{"formula": "Au atom inserted into amorphous HfSiO4", "case": "charge +3, Fermi level at mid-gap, mean over cells' lowest sites", "xc": "HSE06 on r²SCAN geometries", "remark": "not checked against measurements; a learned potential made the glass", "solution energy relative to an isolated Au atom [eV]": 2.58}